α-Al₂O₃ (R-3c), (Hf_Al + Zn_Al) complex, charge +1, spin 1/2, about C1 symmetry, nucleus: Al with 6 O at 1.83 to 1.99 Å, 1.95 Å from the atom with the most spin by r2SCAN on HSE06 geometries (remark: HSE06, which gave the structure, may spread the hole too far; the isotropic part lacks core polarization) -> isotropic ²⁷Al hyperfine coupling a -9.81 MHz, axial ²⁷Al hyperfine coupling b (A∥ = a + 2b) 0.53 MHz
a single Nb adatom on Al(111) by r2SCAN+rVV10 (remark: functionals disagree on its spin) -> distance to the nearest Al atom (at its lowest site) 2.56 Å, height above the clean surface's outermost atom (at its lowest site) 1.86 Å, magnitude of its Hirshfeld spin moment (at its lowest site) 2.33 μB